When a free-standing 1.27 nm diameter [2-1-10] nanowire of Co (P63/mmc) (30 atoms per repeat) is calculated with RPBE on rescaled PBEsol geometries, the max. site magnetic moment is 1.84 μB, the lowest site magnetic moment (largest moment taken as positive) is 1.62 μB and the summed site magnetic moments Σm_i per 30-atom cell is 51.90 μB.
We ran PBEsol on rescaled r2SCAN geometries on a free-standing 0.21 nm thick (001) film of orthorhombic titanium disilicide (Fddd) (1 layer of atoms, axes a, b, c in order of increasing length) and found that its max. site magnetic moment is 1.18 μB, its lowest site magnetic moment (largest moment taken as positive) is 0.02 μB and its summed site magnetic moments Σm_i per 3-atom cell is 1.22 μB.
We ran RPBE on rescaled r2SCAN geometries on a free-standing 0.44 nm thick (11-20) film of hexagonal tantalum mononitride (P-6m2) (thickness of 3 atomic planes) and found that its max. site magnetic moment is 0.41 μB, its lowest site magnetic moment (largest moment taken as positive) is 0.00 μB and its summed site magnetic moments Σm_i per 6-atom cell is 0.92 μB.
We ran PBEsol on rescaled r2SCAN geometries on a free-standing 0.84 nm diameter [100] nanowire of Ir (Fm-3m) (15 atoms per repeat) (remark: the relaxation wasn't fully converged; functionals differ widely on its moments) and found that its max. site magnetic moment is 0.00 μB.
We ran PBEsol on rescaled r2SCAN geometries on a free-standing 0.94 nm diameter [2-1-10] nanowire of hexagonal ruthenium metal (P63/mmc) (14-atom repeat unit) (remark: functionals differ widely on its moments; its moments gain little, and may vanish with more k-points) and found that its max. site magnetic moment is 0.00 μB.
We ran PBEsol on rescaled r2SCAN geometries on a free-standing 0.75 nm diameter [111] nanowire of cubic tantalum metal (Im-3m) (7-atom repeat unit) (remark: functionals differ widely on its moments) and found that its max. site magnetic moment is 0.00 μB.
When a free-standing 0.21 nm thick (110) film of RuSi (Pm-3m) (1 atomic layer) is calculated with PBEsol on rescaled r2SCAN geometries, the max. site magnetic moment is 0.88 μB, the lowest site magnetic moment (largest moment taken as positive) is -0.03 μB and the summed site magnetic moments Σm_i per 2-atom cell is 0.85 μB.
We ran r²SCAN on cleavage through a sheet of Mn on Cu sites in the (111) plane of Cu (Fm-3m) (4.52 Mn per nm² or 1 per 4 primitive cells of the plane, neutral cell, cut between atomic planes 2.06 Å apart) and found that its largest site magnetic moment with the two halves pulled rigidly apart by 0.25 Å is 3.88 μB, its largest site magnetic moment with the two halves pulled rigidly apart by 0.45 Å is 3.91 μB, its largest site magnetic moment with the two halves pulled rigidly apart by 0.49 Å is 3.91 μB, its largest site magnetic moment with the two halves pulled rigidly apart by 0.65 Å is 3.93 μB, its largest site magnetic moment with the two halves pulled rigidly apart by 0.9 Å is 3.94 μB and its largest site magnetic moment with the two halves pulled rigidly apart by 1.4 Å is 3.95 μB.
We ran RPBE on rescaled r2SCAN geometries on a free-standing 0.47 nm diameter [110] nanowire of tetragonal moly disilicide (I4/mmm) (modeled as a periodic Mo2Si4 cell of 6 atoms) (remark: partly reconstructed from the ideal cut; functionals differ widely on its moments; its moments gain little, and may vanish with more k-points) and found that its max. site magnetic moment is 0.00 μB.
When a free-standing 1.71 nm thick (001) film of tetragonal tantalum monophosphide (I41md) (12 atomic layers thick, inequivalent surfaces, Ta termination on top) is calculated with PBEsol on rescaled r2SCAN geometries (remark: functionals differ widely on its moments), the max. site magnetic moment is 0.00 μB.
We ran r²SCAN on a free-standing 1.05 nm thick (110) film of RhAl (Pm-3m) (5 atomic layers, with 8 N atoms/nm² adsorbed in an ordered layer on the top face) (remark: magnetic here, unlike the bulk, perhaps spuriously; functionals differ widely on its moments; the adsorbed layer is unstable against desorbing as molecules) and found that its max. site magnetic moment is 0.17 μB, its lowest site magnetic moment (largest moment taken as positive) is -0.01 μB and its summed site magnetic moments Σm_i per 11-atom cell is 0.26 μB.
We ran PBEsol on rescaled r2SCAN geometries on a free-standing 1.9 nm thick (110) film of cubic ruthenium monoaluminide (Pm-3m) (thickness of 9 atomic planes) (remark: functionals differ widely on its moments) and found that its max. site magnetic moment is 0.00 μB.